* monoclinic Ga2O3, Li replacing Ga paired with Fe replacing Ga, charge +1, spin 3, on the Ga site with 4 O at a mean 1.84 Å and the Ga site with 6 O at a mean 2.00 Å, about C1 symmetry, nucleus: Ga with 4 O at 1.82 to 1.90 Å, 5.42 Å from the atom with the most spin: DD-PBE0 on HSE06 geometries (remark: the isotropic part lacks core polarization) gallium-69 contact hyperfine constant -13.3 MHz, b(⁶⁹Ga) (axial hf term, A∥ = a + 2b) 0.21 MHz
* wurtzite GaN in P63mc, O on N's site next to a vacancy of N, charge +1, spin 1/2, about Cs symmetry, nucleus: Ga with 3 N at 1.94 to 1.98 Å, 2.91 Å from the atom with the most spin: r2SCAN on HSE06 geometries (remark: the isotropic part lacks core polarization; in a test radical the isotropic part was over 25% off the all-electron value) gallium-69 contact hyperfine constant 62.4 MHz, b(⁶⁹Ga) (axial hf term, A∥ = a + 2b) 13.8 MHz
* rutile GeO2 in P4_2/mnm, no. 136, Ga replacing Ge paired with Ga replacing Ge, charge 0, spin 1, about Cs symmetry, nucleus: Ga with 6 O at 1.89 to 2.06 Å, part of the defect, 2.06 Å from the atom with the most spin: r2SCAN on HSE06 geometries (remark: the isotropic part lacks core polarization; in a test radical the isotropic part was over 25% off the all-electron value) gallium-69 contact hyperfine constant -21.9 MHz, b(⁶⁹Ga) (axial hf term, A∥ = a + 2b) 0.24 MHz
* InGaZnO4 in P2/m, Li on Zn's site next to W on In's site, Ga and Zn ordered in rows, charge 0, spin 1, on the In site with 6 O at a mean 2.19 Å, about C1 symmetry, nucleus: Ga with 5 O at 1.84 to 2.17 Å, 3.59 Å from the atom with the most spin: DD-PBE0 on HSE06 geometries (remark: sensitive to the k-mesh; rough, as it's sensitive to the k-mesh; the isotropic part lacks core polarization) gallium-69 contact hyperfine constant 14.3 MHz, b(⁶⁹Ga) (axial hf term, A∥ = a + 2b) 0.72 MHz
* zinc-blende GaP in F-43m, Ga on P's site, charge -1, spin 1/2, about Cs symmetry, nucleus: Ga with 4 Ga at 2.35 to 2.52 Å, part of the defect and with the most spin: PBEsol on HSE06 geometries (remark: the isotropic part lacks core polarization) gallium-69 contact hyperfine constant -7.06 MHz, b(⁶⁹Ga) (axial hf term, A∥ = a + 2b) 73.0 MHz
* zinc-blende GaAs in F-43m, no. 216, W interstitial, charge +1, spin 1/2, about C3v symmetry, nucleus: Ga with 4 As at 2.44 to 2.46 Å, 4.73 Å from the atom with the most spin, mean of 3 alike: PBEsol on HSE06 geometries (remark: the isotropic part lacks core polarization) gallium-69 contact hyperfine constant 27.4 MHz, b(⁶⁹Ga) (axial hf term, A∥ = a + 2b) 1.67 MHz
* bixbyite In2O3 in Ia-3, no. 206, Mo replacing In paired with Ga replacing In, charge +1, spin 1, on the In site with 6 O at a mean 2.18 Å and the In site with 6 O at a mean 2.19 Å, about C1 symmetry, nucleus: Ga with 6 O at 2.00 to 2.24 Å, part of the defect, 3.35 Å from the atom with the most spin: r2SCAN on HSE06 geometries (remark: the isotropic part lacks core polarization; in a test radical the isotropic part was over 25% off the all-electron value) gallium-69 contact hyperfine constant 83.3 MHz, b(⁶⁹Ga) (axial hf term, A∥ = a + 2b) 1.32 MHz